Calculated properties

Si(111) slab with a single H atom adsorbed on every top-layer atom, band of the symmetric C-H stretch of CH3 bonded to C (3 modes per cell) at the reacting site after the step Si-H* + Hf(NEtMe)4 → Si-Hf(NEtMe)3* + HNEtMe, cell covering 1.2 square nanometres | PBEsol (remark: the product may have lower forms) | harmonic band position averaged over modes with intensities as weights: 2947 cm⁻¹
alpha-cristobalite SiO2 (101) surface carrying 4.9 × 10¹⁴ single silanols/cm², band of the symmetric Si-O stretch of O bonded to two Si (mixed with the motion of the slab's own bonds; skeletal bend at Si bonded to C and three O; one mode per cell) at the reacting site after the step O-H* + SiPh(OMe)3 → O-SiPh(OMe)2* + MeOH, cell covering 1.6 square nanometres | rev-vdW-DF2 (remark: such values missed their lab check in r2SCAN+rVV10; the product may have lower forms; less sure, as it couples to atoms that were held) | ω_harm: 728 cm⁻¹
β-Si3N4 (P63/m), interstitial H next to interstitial O, charge +1, C1 symmetry, local vibrational mode: the 2nd highest of 2, a bend or wag of H across its bond to O | PBEsol at r2SCAN's lattice | harmonic vibrational wavenumber: 1305 cm⁻¹
4H-SiC (P63mc), Sc-H pair (Sc_Si–H_i), 4H polytype, charge 0, Cs symmetry, local vibrational mode: the 4th highest of 4, mostly of atoms other than the defect's H, in a phonon gap | r2SCAN (remark: its lab check passed, but had no case like this) | harmonic vibrational wavenumber: 654 cm⁻¹
monoclinic HfO2 (P21/c), Si-Si pair (Si_Hf–Si_Hf), charge 0, C1 symmetry, local vibrational mode: the 2nd highest of 2, mainly a stretch of O-Si | PBEsol at r2SCAN's lattice (remark: its lab check passed, but had no case like this; may lie within the host's longitudinal optical band) | harmonic vibrational wavenumber: 834 cm⁻¹
OH-terminated α-Al2O3(0001) with 15.3 bridging OH nm⁻², band of the Al-O stretch of OH bonded to two Al and Hf (mixed with the motion of the slab's own bonds; bend of OH bonded to two Al; the lower in wavenumber of 2 such; one mode per cell) at the reacting site after the step O-H* + O-HfCl3* → (O)2HfCl2* + HCl (earlier: HfCl4 binds at O-H and loses Cl as HCl), cell covering 1.4 square nanometres | PBEsol (remark: such values missed their lab check in r2SCAN+rVV10; the product may have lower forms; less sure, as it couples to atoms that were held) | ω_harm: 597 cm⁻¹
B4 ZnO, P substituting for Zn (P_Zn), charge +3, C3v symmetry, local vibrational mode: the 2nd highest of 3 found about its light atoms, mainly a stretch of O-P | r2SCAN (remark: its lab check passed, but had no case like this; further local modes may be missing) | harmonic vibrational wavenumber: 922 cm⁻¹ | harmonic frequency ω with an O atom 1.57 Å away from the defect's P labeled as ¹⁸O instead of ¹⁶O: 907 cm⁻¹
wurtzite BeO (P63mc), B on Be's site next to interstitial H, charge -2, C1 symmetry, local vibrational mode: the highest of 3, mainly a stretch of B-H | r2SCAN | harmonic vibrational wavenumber: 3018 cm⁻¹ | ω_harm (defect H → D): 2217 cm⁻¹ | ω_harm (defect B: ¹¹B → ¹⁰B): 3029 cm⁻¹
(10-10) surface of AlN with one NH2 group bonded to each outermost aluminum and one hydrogen atom to each outermost nitrogen, band of the bend of NH bonded to Al and Hf (the higher in wavenumber of 2 such; one mode per cell) at the reacting site after the step N-H* + Hf(NEtMe)4 → N-Hf(NEtMe)3* + HNEtMe, cell covering 0.9 square nanometres | rev-vdW-DF2 (remark: the product may have lower forms) | ω_harm: 939 cm⁻¹